According to DD-r2SCANH with spin-orbit coupling, orthorhombic lithium magnesium gallium oxide LiMgGaO3 (space group Cmc2_1, no. 36) has an Eg^dir − Eg (DD-r2SCANH) of 0.00 eV.
According to DD-r2SCANH with spin-orbit coupling, CeSiO4 (space group I41/amd) has an Eg^dir − Eg (DD-r2SCANH) of 0.06 eV.
At the DD-r2SCANH with spin-orbit coupling level, orthorhombic rubidium platinum telluride Rb6PtTe2 (space group Immm, no. 71) shows an Eg^dir − Eg (DD-r2SCANH) of 0.00 eV.
According to DD-r2SCANH with spin-orbit coupling, spinel Zr3N4 has an Eg^dir − Eg (DD-r2SCANH) of 0.18 eV.